{"compound": "Y6AlTe2", "space_group": "#189", "system": "neutral antisite Te on the Y sublattice (11-fold site), vs. pure elements, 27 atoms/cell", "method": "PET-OMAD-S (machine-learned potential)", "formation energy [eV]": -1.39}
{"compound": "FeCoNi3", "space_group": "#107", "method": "PBEsol", "wavenumber of the lowest-lying optical phonon at the Brillouin zone centre (negative if imaginary) [cm-1]": 120.9}
{"compound": "Rb2NaAs", "space_group": "#194", "method": "PBEsol", "VRH shear modulus G [GPa]": 8.92, "E_VRH [GPa]": 22.26, "elastic stiffness c11 [GPa]": 29.82, "elastic stiffness c12 [GPa]": 10.81, "elastic stiffness c13 [GPa]": 8.62, "elastic stiffness c33 [GPa]": 19.63}
{"compound": "Ga4Te2SeS", "system": "neutral Ga-site vacancy (site 5 of 8) in a sheet, vs. pure elements, 32 atoms/cell", "method": "SevenNet-l3i5 (machine-learned potential)", "formation energy [eV]": 1.65}
{"compound": "Ti2WMoS8", "space_group": "Imm2", "system": "neutral S vacancy (site 1 of 4), 24-atom cell", "method": "rVV10", "remark": "doubtful: the average over energy may be far from the value at the Fermi level itself, and can even change the other way", "density of electronic states g(E) within roughly 0.4 eV on either side of the Fermi level [states/eV per atom]": 0.406}
{"compound": "Ba2TaS2Se2(100) surface", "space_group": "#139", "system": "film thickness 9.5 Å", "method": "rev-vdW-DF2", "remark": "doubtful: it includes the strain energy of another functional's geometry", "specific surface energy [J/m²]": 0.66}
{"compound": "Ba2CuNi3P8", "space_group": "#115", "method": "r²SCAN", "density of electronic states g(E) within roughly 0.4 eV on either side of the Fermi level [states/eV per atom]": 0.310, "energy of mixing ΔE_mix (reference states: BaNi2P4 and BaCu2P4, both in space group I4/mmm) [meV per atom]": -4.799}
{"compound": "Sr2Ca3Ir2", "space_group": "#2", "method": "HSE06", "density of electronic states g(E) within roughly 0.4 eV on either side of the Fermi level [states/eV per atom]": 0.399}
{"compound": "IrCo2Ni2Al5(110) surface", "space_group": "#99", "system": "film thickness 4.1 Å", "method": "HSE06", "computed E_gap [eV]": 0.00}
{"compound": "AgTlSn2Cl6", "space_group": "#1", "system": "neutral Sn-site vacancy (6-fold site), calculated in a cell of 30 atoms", "method": "DSH", "computed largest gap near E_F [eV]": 3.177, "computed ε(lowest unoccupied) − ε(highest occupied) [eV]": 3.177}
{"compound": "Ru3CuAl2(11-20) surface", "space_group": "#164", "system": "film thickness 8.4 Å", "method": "TM", "density of electronic states g(E) within roughly 0.2 eV on either side of the Fermi level [states/eV per atom]": 1.079}
{"compound": "In2Al5Sb7", "space_group": "#119", "system": "Al-site Si (site 3 of 3), 1-in-10 replacement", "method": "r²SCAN", "substitution energy [eV]": 1.81}
{"compound": "Hf2VN3", "space_group": "#164", "method": "HSE06", "remark": "doubtful", "density of electronic states g(E) within roughly 0.2 eV on either side of the Fermi level [states/eV per atom]": 0.352}
{"compound": "Ba2Sr2Zn", "space_group": "I4/mmm", "system": "(001) surface, 13.4 Å film", "method": "r²SCAN", "average nearest-neighbor distance ⟨d_NN⟩ [angstrom]": 3.791, "vertical distance between the film's topmost and bottommost nuclei [angstrom]": 10.55, "shortest interatomic contact [angstrom]": 3.521}
{"compound": "YCuSi", "space_group": "P-6m2", "method": "HSE06", "remark": "doubtful: it includes the strain energy of another functional's geometry", "E_form [eV atom⁻¹]": -0.69}
{"compound": "Pb2CdSSe2", "space_group": "Imm2", "system": "(100) surface, 10.3 Å film", "method": "HSE06", "remark": "doubtful: it includes the strain energy of another functional's geometry", "specific surface energy [J/m²]": 0.51}
{"compound": "Sc4CSe3", "space_group": "#65", "system": "neutral Se self-interstitial, calculated in a cell of 32 atoms", "method": "HSE06", "density of electronic states g(E) within roughly 0.4 eV on either side of the Fermi level [states/eV per atom]": 0.269}
{"compound": "PdAgO2", "space_group": "P2/m", "system": "(001) surface, 8.4 Å film", "method": "r²SCAN", "E_vac − E_F [eV]": 5.60}
{"compound": "Li2TlAsI6", "system": "(11-20) thin film, thickness t ≈ 11 Å (ordered-cell indices), Br substitution at the outermost I sites", "method": "HSE06", "remark": "doubtful: a label or description may not fit the structure that was computed", "computed E_gap [eV]": 2.41}
{"compound": "Y2PtSi", "space_group": "#38", "system": "neutral Si-site vacancy, calculated in a cell of 24 atoms", "method": "r²SCAN", "maximum displacement of a host atom from its unrelaxed position [angstrom]": 0.105}
{"compound": "Ba4GeP", "space_group": "#123", "system": "P-site C, 1-in-4 replacement", "method": "r²SCAN", "substitution energy [eV]": 4.94}
{"compound": "Ta5W2CN6", "space_group": "#156", "method": "mBEEF", "density of electronic states g(E) within roughly 0.4 eV on either side of the Fermi level [states/eV per atom]": 0.290}
{"compound": "MgLa2Zn3In4", "space_group": "#115", "method": "r²SCAN", "lattice constant a [angstrom]": 4.525, "c-axis length [angstrom]": 11.54}
{"compound": "CuFeCl3Br", "space_group": "#1", "method": "PBEsol", "max. atomic spin moment m_s [Bohr magnetons]": 3.550}
{"compound": "Y5InTe4", "space_group": "#87", "method": "PET-OMAD-S (machine-learned potential)", "bulk elastic modulus [GPa]": 58}
{"compound": "Hf2Pd9Sn", "space_group": "#123", "method": "r2SCAN+SOC", "density of electronic states g(E) within roughly 0.4 eV on either side of the Fermi level [states/eV per atom]": 0.163}
{"compound": "Ni3Au2CuSn6", "space_group": "#164", "system": "neutral antisite Cu on the Sn sublattice (site 2 of 3), calculated in a cell of 36 atoms", "method": "HSE06", "density of electronic states g(E) within roughly 0.4 eV on either side of the Fermi level [states/eV per atom]": 0.353}
{"compound": "UB2O6", "system": "2D sheet", "method": "HISS", "E_vac − E_CBM [eV]": 3.83}
{"compound": "WPd8(110) surface", "space_group": "#139", "system": "film thickness 11.6 Å", "method": "EAM (force field)", "specific surface energy [J/m²]": 1.36}
{"compound": "GeTe", "space_group": "#19", "system": "2D sheet, N = 2 layers", "method": "HSE06", "computed lowest direct band-gap energy E_dir [eV]": 1.483}
{"compound": "LaZnAl2Si", "space_group": "I4mm", "system": "Hf substituting for La, 1 in 9", "method": "r2SCAN+SOC", "substitution energy [eV]": 2.69}
{"compound": "Lu2InF7", "space_group": "#65", "method": "r²SCAN", "median optical transition energy [eV]": 10.44}